DFT results

At the rev-vdW-DF2//r²SCAN+rVV10 level, the reaction O-H* + SiH2Cl2 → O-SiH2Cl* + HCl (first ligand exchange) on OH/H-terminated Si(100)-(2×1) (one of each per dimer, all OH on the same side of the dimer row) (slab area 1.18 nm² per cell) (remark: r2SCAN+rVV10 missed its lab check on barriers) shows an activation energy from the adsorbed state of 0.44 eV, a transition-state energy relative to the separated reactants of -0.05 eV, a transition-state energy relative to the adsorbed products of 0.58 eV and an overall activation energy (maximum energy increase from any state to any later state, including desorption) of 0.44 eV. According to ωB97M-V//r²SCAN+rVV10 with a CCSD(T) cluster correction, the etch step (*O)2Si(OH)2 + HF(g) + H2O(g) → (*O)SiF(OH)2 + *OH + H2O(g) (HF breaking the Si-O back bond, with H2O as the proton's relay) on α-quartz SiO$_2$(0001) with 9.7 Q2 silanols (OH groups) per nm² (1.44 nm^2 surface supercell) (remark: r2SCAN+rVV10 missed its lab check on barriers) has an activation energy from the adsorbed state of 1.52 eV, a transition-state energy relative to the separated reactants of 0.63 eV and an E$_{TS}$ − E$_{products}$(ads) of 0.64 eV.